DFT results

At the DFT-r2SCAN level, MgIrB (space group P6222) shows a ρ_calc of 9.97 g/cm3, an energy relative to competing phases of 0 meV/atom, an energy of cohesion of 5.51 eV atom⁻¹ and a density of states at the Fermi level of 0.24 per eV per atom.
At the r²SCAN+rVV10 level, Hf2BTe (space group P63/mmc) shows a ρ_calc of 11.11 g/cm3, an energy relative to competing phases of -33 meV/atom, an energy of cohesion of 6.43 eV atom⁻¹ and a density of states at the Fermi level of 0.47 per eV per atom.
At the DFT-r2SCAN level, trigonal LiAgPbTe2 (space group P3m1, no. 156) shows a ρ_calc of 6.73 g/cm3, an energy relative to competing phases of 16 meV/atom and an energy of cohesion of 2.94 eV atom⁻¹.
According to r²SCAN+rVV10, La4RuN5 (space group Immm) has a ρ_calc of 7.28 g/cm3, an energy relative to competing phases of 3 meV/atom, an energy of cohesion of 6.10 eV atom⁻¹ and a density of states at the Fermi level of 0.22 per eV per atom.